Sn-doped 2H-WSe2 (P63/mmc) with 4.17% of W sites substituted (6.7×10²⁰ cm⁻³), bulk layered crystal, periodic array of neutral dopants, at the undoped r2SCAN+rVV10 lattice, a competing form, site symmetry mm2
functional: r2SCAN+rVV10
remark: not checked against measurements
energy relative to the preferred form with site symmetry -6m2: -0.020 eV
avg. NN bond length at the Sn atom: 2.660 angstrom
shortest Sn nearest-neighbor distance: 2.642 angstrom
longest bond length around Sn: 2.697 angstrom
displacement Δr of Sn relative to the host lattice site: 0.06 angstrom
mag. moment/dopant: 1.99 Bohr magnetons